Calculated properties

HSE06 predicts that monoclinic FeRuP8 (C2) has a computed least direct gap of 2.01 eV. HSE06 gives InSnSBr (Pmn21) a computed least direct gap of 1.47 eV.